Calculated properties

When the (11-20) surface of CuGePS (R3m) (9.3 Å film) is calculated with r²SCAN, the specific surface energy is 0.7 J m-2.
We ran GGA-PBEsol on the (001) surface of MgY2Te4 (C2/m) (13.1 Å film) and found that its EA is 4.4 eV.
When C14 Laves phase CaCd2 is calculated with r²SCAN, the density of states within about 0.4 eV of the Fermi energy is 0.431 states/eV per atom.
We ran optB88-vdW on the (010) surface of AgAl3 (Pmmn) (6.0 Å film) and found that its calculated bandgap is 0.0 eV.
We ran GGA-PBEsol on the (10-10) facet of hexagonal ThPtAl (P-62m, No. 189) (d_slab = 18.7 Å) and found that its work function is 3.1 eV.
When the As_Ge defect (site 2 of 6) in trigonal PbSi5Ge6 (P3m1, No. 156) (substituted fraction x = 1/18) is calculated with PET-OMat-S (machine-learned potential), the ΔE_sub is -0.2 eV.
We ran rVV10 on the V_Ga (q = 0) defect in tetragonal Ca5GaGe2 (I4/mcm, No. 140) (supercell size: 32 atoms, reference: pure elements) (remark: doubtful: it includes the strain energy of another functional's geometry) and found that its energy of formation is 1.3 eV.
When a (110) film of Hf2RhZn (about 9 Å thick) is calculated with optB88-vdW, the work function is 4.5 eV.
When the Cd_V defect in rutile vanadium(IV) oxide (P4_2/mnm, No. 136) (substituted fraction x = 1/8) is calculated with OFR2 (remark: doubtful: it includes the strain energy of another functional's geometry), the ΔE_sub is 4.6 eV.
We ran MS1 on a neutral Zr-on-Hf antisite (next to 3 C and 3 N) in Hf3Zr3CN3 (Cm) (30-atom cell, from the pure elements) (remark: doubtful: it includes the strain energy of another functional's geometry) and found that its energy of formation is 0.0 eV.
When the V_Cr (q = 0) defect (site 2 of 2) in rhombohedral CaCr2HfO6 (R3, No. 146) (40 atoms/cell) is calculated with r²SCAN, the average outward movement of the atoms coordinating the defect site is 0.194 Å and the maximum displacement of a host atom from its unrelaxed position is 0.282 Å.
When the (110) surface of NbCoCuIn (F-43m) (10.8 Å film) is calculated with MACE-MPA-0 (machine-learned potential) (remark: doubtful: this method may have relaxed the cell to another structure than the given one), the specific surface energy is 1.4 J m-2.
When the Cr_Fe defect in tetragonal PdFeCl4 (I-4, No. 82) (substituted fraction x = 1/4) is calculated with LDA (remark: doubtful: it includes the strain energy of another functional's geometry), the ΔE_sub is 0.4 eV.
When the V_Sn (q = 0) defect (site 2 of 2) in tetragonal MgSn3 (I4/mmm, No. 139) (32 atoms/cell) is calculated with BEEF-vdW, the density of states within about 0.4 eV of the Fermi energy is 0.539 states/eV per atom.
When the Hf_Zr defect (6-fold site) in monoclinic Zr10FeSb5 (C2, No. 5) (substituted fraction x = 1/20) is calculated with r²SCAN (remark: doubtful: it includes the strain energy of another functional's geometry), the ΔE_sub is 0.3 eV.
We ran GGA-PBEsol on the Al_B defect (site 2 of 2) in orthorhombic CuB4O7 (copper tetraborate) (Cmcm, No. 63) (substituted fraction x = 1/16) and found that its net spin magnetization integrated over the cell is 4 μB and its maximum local spin moment is 0.665 μB.